DFT results

high-temperature clinoenstatite (MgSiO3), (001) slab, d_slab = 4.9 Å / PBEsol / electron affinity: 2.42 eV
MgZn4Te5 (R3m), (11-20) surface, 4.4 Å film / RPBE / electron affinity: 2.61 eV